r2SCAN with HSE06 band edges gives interstitial Ga in MgGa4O7 in C2/c (in the growth that favours it most) (remark: further charges may be stable) a formation energy at the VBM for charge state +3 of -7.88 eV and a formation energy at the VBM for charge state +1 of -1.34 eV.

r2SCAN meta-GGA predicts that InRbP2O7 in P21/c, no. 14 (T = 300 K) has a wavenumber below which modes carry 90% of the heat in a polycrystal with 100 nm grains of 267 cm^-1.